Computed values

Q: What does DFT-r2SCAN give for YMnC in P42/mmc (remark: not the ground state)?
A: The bulk modulus is 111 GPa.

Task: estimate the DFT-PBEsol result for Ac2SeTeCl2 in P-3m1.
Answer: mean electron effective mass 0.31 electron masses

Task: estimate the DFT-PBEsol result for La2AlSi2 in Immm.
Answer: volume 22.7 Å³ per atom

Q: What does PET-MAD-S 1.6 (machine-learned potential) give for BeAg2PbS4 in I-42m?
A: The elastic constant C44 is 25.99 GPa, the Poisson's ratio (Hill average) is 0.356, the longitudinal speed of sound in a polycrystal is 3.987 km/s, the transverse speed of sound in a polycrystal is 1.884 km/s and the elastic Debye temperature is 225.3 K.